r2SCAN+rVV10 gives HgMgTe2 in R3m (constrained to the MgCdTe2 lattice) a computed band gap E_g of 0.59 eV.
hybrid DFT (HSE06) predicts that CrInO2 in R-3m (under biaxial strain of +1.5% in the (11-20) plane, other dimensions fixed) (remark: doubtful) has a computed band gap E_g of 0.55 eV.
DFT (LDA) gives BaBrSe in Immm (-4.5% [010] uniaxial strain) an E(ε) − E(0) of 4.931 meV per atom and a longitudinal stress in uniaxial tension (+) or compression (−) of -1.034 GPa.
hybrid DFT (HSE06) gives ScNbS4 in P2/c an avg. NN distance at the Sc site (8 neighbors) of 2.746 Å.
GFN1-xTB (tight binding) gives Al4As3Sb in Pmm2 (pressurized to 4.5 GPa) an average volume per atom of 21.3 Å3/atom.
DFT (PBEsol) predicts that Y3ScHf4Ag4 in Cm has a ΔE_f of -0.13 eV/atom.
PET-OMat-S (machine-learned potential) predicts that AgLiSn2Br6 in R3 (remark: without LO-TO splitting) has a top zone-centre optical mode of 190 cm-1.
WC gives MoNi4 in I4/m a density of states N(E) averaged over approximately E_F ± 0.4 eV of 1.079 states/eV per atom.
MACE-MPA-0 (machine-learned potential) gives Ca2GeO8SiSr2 in C2 a ΔE_f of -2.93 eV/atom.
DFT (r2SCAN) predicts that HgMg3Te4 in Amm2 (+2% [001] uniaxial strain) has an a-axis lattice constant of 4.571 Å, a b of 9.110 Å, a cell parameter along the c axis of 13.19 Å, a theoretical density of 4.739 g/cm^3, a mean nearest-neighbor separation of 2.808 Å and a shortest Hg–neighbor distance in the first coordination shell of 2.849 Å.
DD-RSH-CAM predicts that RbLiGeF6 in P312 has a computed direct gap E_g,dir of 14.05 eV.
hybrid DFT (HSE06) gives SrTa2Si2C in P4/mmm (remark: without LO-TO splitting) a top zone-centre optical mode of 666 cm-1.
DFT (r2SCAN) predicts that F6HfSr in R-3m (constrained to the SrTiF6 lattice) has a computed band gap E_g of 7.89 eV.
hybrid DFT (HSE06) predicts that F6In2MgZn in Fm-3m has a computed direct gap E_g,dir of 3.652 eV and an orientationally averaged effective hole mass (harmonic average) of 1.375 mₑ.
DFT (r2SCAN) predicts that AgAlGa2Gd in I-4m2 has a computed band gap E_g of 0.00 eV.
DFT (r2SCAN) gives CrMoTi in Imma an average volume per atom of 15.0 Å3/atom.